{"compound": "BuPO3H2 adsorbed on bare monoclinic WO3(001)", "system": "non-dissociative adsorption, θ = 0.92 nm⁻²", "method": "HSE06-D3//r2SCAN+rVV10", "remark": "not checked against measurements", "adsorption energy (negative if bound) [eV]": -2.37}
{"compound": "gas-phase dissociation AlMe3(py) → AlMe3 + pyridine", "system": "py: pyridine", "method": "ωB97M-V//ωB97X-D3(BJ)", "remark": "not checked against measurements", "D_0 [eV]": 1.08}
{"compound": "dissociation step *Co(PF3)4 → *Co(PF3)3 + *PF3 on the (100) facet of CoSi terminated by both Co and Si", "method": "optB88-vdW//rev-vdW-DF2", "remark": "the same calculation in rev-vdW-DF2 missed its lab check; the path may rise further; only an estimate, as no saddle converged", "Ea from the adsorbed reactant [eV]": 0.28}
{"compound": "gas-phase DEA channel RuH(CO)2 + e⁻ → RuH(CO)⁻ + CO", "method": "ωB97M-V//ωB97X-D3(BJ)", "remark": "not checked against measurements; a ground state's spin is unsure", "minimum energy thermochemically required for the reaction at 0 K [eV]": 0.53}
{"compound": "Pca2₁ ZrO2 with 12.5% Ti on the cation sites", "system": "(111) film, 0% biaxial strain, Zr28Ti4O64 SQS cell, single domain, axis 1 = long axis, axis 3 ∥ P (fluorite reference)", "method": "DFT-PBEsol", "remark": "not checked against measurements", "elastic stiffness constant C44 [GPa]": 75, "elastic stiffness constant C55 [GPa]": 68, "elastic stiffness constant C66 [GPa]": 111}
{"compound": "LaPtGa", "space_group": "Pnma", "system": "at the r2SCAN equilibrium geometry, lattice constants ordered b < a < c", "method": "PBEsol + Boltzmann transport with a constant relaxation time", "remark": "the same calculation in r2SCAN missed its lab check on Hall coefficients for a constant mean free path; the mean Hall coefficient's sign depends on the scattering that is assumed", "ordinary Hall coefficient R0 at 295 K in a weak field parallel to a (negative for electron-like carriers) [×10⁻¹⁰ m³/C]": 2.59, "ordinary Hall effect (OHE) coefficient in a weak b-axis magnetic field at 295 K (negative for electrons) [×10⁻¹⁰ m³/C]": -1.55, "RH (ordinary, B → 0, B ∥ c, T = 295 K, negative if electron-like) [×10⁻¹⁰ m³/C]": 3.60, "ordinary RH at 295 K (low-field limit, directional average, negative if electron-like) [×10⁻¹⁰ m³/C]": 1.55}
{"compound": "isolated neutral Mg–Ru atom pair", "system": "for the lowest-energy unrestricted determinant found", "method": "scalar-relativistic CCSD(T)", "remark": "unlike r2SCAN's", "net number of unpaired spins at a separation of 0.25 Å": 0.00, "net number of unpaired spins at a separation of 0.3 Å": 0.00, "net number of unpaired spins at a separation of 0.7 Å": 4}
{"compound": "the product complex of the gas-phase ligand exchange Pt(MeCp)(CH3)3 + AlH3 → PtH(MeCp)(CH3)2 + AlH2(CH3)", "system": "singlet", "method": "ωB97X-D3(BJ)", "entropy minus the summed entropies of the isolated reactants, all at 1 bar and 298 K [J/(mol K)]": -162.0, "internuclear distance R(Pt–Al) of the additional bond between the two reactant fragments [Å]": 2.80, "Mayer bond order of the extra platinum–aluminum bond connecting the two reactant fragments": 0.28, "overall charge on the first reactant's atoms by Hirshfeld (stockholder) partitioning [e]": 0.12}
{"compound": "180° domain wall parallel to (10-10) in Al0.250In0.750N (wurtzite, P6_3mc)", "system": "zigzag inversion domain boundary (IDB*), single random configuration of 216 sites", "method": "r2SCAN+rVV10", "a (single domain) [Å]": 3.421, "single-domain lattice constant c [Å]": 5.533}
{"compound": "hydrogenated amorphous silicon, with 10% H (modelled as H12Si108)", "system": "reaction Si-Si + HF → Si-F + H-Si of one molecule with one Si-Si bond, at one 2.49 Å bond picked for a low transition state, with the attacked Si bonded to 4 Si, and the leaving Si to 4 Si at angles of 82°, 111° and 132° to the bond", "method": "PBE0-D3(BJ) on r2SCAN+rVV10 geometries", "remark": "a learned potential made the glass; the highest of 2 saddles", "computed band gap Eg at Γ for the transition structure [eV]": 2.17}
{"compound": "an isolated pair of neutral Sc and Au atoms", "system": "lowest electronic state found, spin-unrestricted", "method": "scalar-relativistic MP2", "remark": "unlike r2SCAN's", "net number of unpaired spins at a separation of 1.8 Å": 0.00, "net number of unpaired spins at a separation of 2 Å": 0.00, "net number of unpaired spins at a separation of 2.2 Å": 0.00}
{"compound": "H⁺ fragment ion production via e⁻ + SiH2(NiPr2) → SiH(NiPr2) + H⁺ + 2e⁻ in the gas phase", "method": "B2GP-PLYP-D3(BJ)//ωB97X-D3(BJ)", "remark": "not checked against measurements", "minimum energy thermochemically required for the reaction at 0 K [eV]": 15.69}